Simulation summary

[r2SCAN+rVV10] Ba- and Ta-codoped o-Hf0.5Zr0.5O2 (Pca2₁), Ba at 6.25% and Ta at 12.5% of the cation sublattice, fully relaxed, single Hf13Zr13Ta4Ba2O64 SQS: Born effective charge Z* of Ta (average) = 6.22 e, Born effective charge Z* of Hf (average) = 5.30 e, Born effective charge Z* of Zr (average) = 5.35 e, Born effective charge Z* of Ba (average) = 2.88 e, Born effective charge Z* of O (average) = -2.64 e
[r2SCAN+rVV10] monoclinic HfO2 (P21/c) containing Ta substituents at 12.5% of cation sites, with charge neutrality kept by cation vacancies at 3.12% of cation sites, fully relaxed, single Hf27Ta4O64 SQS: Born effective charge Z* of Ta (average) = 6.01 e, Born effective charge Z* of Hf (average) = 5.18 e, Born effective charge Z* of O (average) = -2.56 e
[r2SCAN+rVV10] monoclinic (P21/c) ZrO2 with Sr on 3.12% of the cation sites and Ta on 6.25% of the cation sites, stress-free, one quasi-random Zr29Ta2SrO64 cell: Born effective charge Z* of Ta (average) = 6.30 e, Born effective charge Z* of Zr (average) = 5.32 e, Born effective charge Z* of Sr (average) = 2.61 e, Born effective charge Z* of O (average) = -2.65 e